Computed values

| compound | symmetry | method | result |
|---|---|---|---|
| orthorhombic cadmium selenate (CdSeO<sub>4</sub>) | Pmn2<sub>1</sub> | r2SCAN | nearest neighbours (Se–O) 1.63 Å; nearest neighbours (Cd–O) 2.24 Å |
| hexagonal AlPtHf | P-62c | r2SCAN | nearest neighbours (Pt–Al) 2.57 Å; nearest neighbours (Hf–Pt) 2.78 Å |
| cubic perovskite strontium ferrate(IV) | - | r2SCAN | nearest neighbours (Fe–O) 1.91 Å; nearest neighbours (Sr–O) 2.71 Å |
| tetragonal tantalum tetratelluride (TaTe<sub>4</sub>) | P4/mcc | r2SCAN+rVV10 | nearest neighbours (Ta–Te) 2.88 Å |
| alpha-cobalt(II) iodide | P-3m1 | r2SCAN+U+rVV10 | nearest neighbours (Co–I) 2.81 Å |
| BaLaGaO4 | P212121 | r2SCAN | nearest neighbours (Ga–O) 1.84 Å; nearest neighbours (La–O) 2.36 Å; nearest neighbours (Ba–O) 2.56 Å |
| tetragonal YB<sub>2</sub>C<sub>2</sub> | P4/mbm | r2SCAN | nearest neighbours (B–C) 1.52 Å; nearest neighbours (Y–C) 2.68 Å |
| tetragonal GaBiO<sub>3</sub> | P4mm | r2SCAN | nearest neighbours (Ga–O) 1.82 Å; nearest neighbours (Bi–O) 2.31 Å |